First-principles data

## rhombohedral MnMgC2O6 (#148)
DFT (PBE) results
calculated band gap Eg: 2.47 eV

## tetragonal barium orthostannate (Ba2SnO4) (#139), at the lattice parameters of Ba2PbO4
DFT (PBEsol) results
calculated band gap Eg: 2.21 eV

## LiFeC2O6 (R32), -0.75% uniaxial strain along [0001]
DFT (PBE) results
calculated band gap Eg: 0.49 eV

## tetragonal InGaP2 (#115), at the lattice parameters of InGaAs2
DFT (PBEsol) results
calculated band gap Eg: 0.22 eV
lab value: unstrained Ga0.5In0.5P (alloy, F-43m): band gap 1.9 eV (298 K, direct, random alloy (disordered Ga/In))

## AgNO2 (Imm2)
PBE0 results
calculated band gap Eg: 3.50 eV

## monoclinic Ga6AlAs6Sb (#8), +1.6% biaxial strain parallel to (001), zero out-of-plane strain
HSE06@PBE results
calculated band gap Eg: 0.78 eV

## tetragonal Zr3TiN4 (#123), -0.75% (001) biaxial strain
LDA (VWN) results
calculated band gap Eg: 0.00 eV

## trigonal InGa3Se3S (#156), +2% (0001) biaxial strain
DFT-LDA results
calculated band gap Eg: 0.22 eV